Calculated properties

Zr$_{5}$TeS$_{3}$ (Cm) was studied in DFT-LDA, where its density of states within about 0.2 eV of the Fermi level equals 0.660 states/eV per atom.
Within r²SCAN+rVV10, Ti$_{5}$Ge (P-62m) is found to have a density of states within about 0.2 eV of the Fermi level of 1.067 states/eV per atom.
La4AsPTe2 (Pmm2) (-1% biaxial strain in the (001) plane) was studied in HSE06 hybrid DFT, where its density of states within about 0.2 eV of the Fermi level equals 0.274 states/eV per atom, its energy relative to the unstrained cell equals 2.492 meV/atom and its mean in-plane stress, positive in tension equals -1.288 GPa.
GaCoRuNb (F-43m) (on the lattice of NbRuCoAl) was studied in LAK, where its density of states within about 0.2 eV of the Fermi level equals 0.395 states/eV per atom, its mean Fermi velocity equals 3.544 10⁵ m/s, its spin polarisation near the Fermi level equals 91.39 % and its largest spin moment on one atom equals 1.425 μB.